Ca2MgS3 (Immm); PBEsol; static relative permittivity 17
rhombohedral NaRb$_2$TlF$_6$ (R$\bar{3}$, No. 148); PBEsol; static relative permittivity 10
Lu2O3 (Pnma); r2SCAN; static relative permittivity 25; vs measured: Lu2O3 (cubic, Ia-3): static permittivity = 12.5 (bulk value)
tetragonal Cs$_2$TiBr$_5$I (I4mm, No. 107), -0.5% biaxial strain parallel to (110); r2SCAN; static relative permittivity 7